| Formula | Space group | Theory | Remark | ΔH<sub>mix</sub> relative to KHfTe<sub>2</sub> (R3m) and CsHfTe<sub>2</sub> (R3m) [meV atom⁻¹] |
|---|---|---|---|---|
| Cs<sub>3</sub>KHf<sub>4</sub>Te<sub>8</sub> | R3m, rhombohedral | LDA | doubtful: it includes the strain energy of another functional's geometry | 7.754 |